formula & symmetry & theory & remark & ΔH_mix relative to Cd2Zn2STe3 (P3m1) and Cd2Mg2STe3 (P3m1) [meV atom⁻¹] \\
\hline
Cd4MgS2Te6Zn3 & Cm, No. 8 & LDA & doubtful: it includes the strain energy of another functional's geometry & -21.87 \\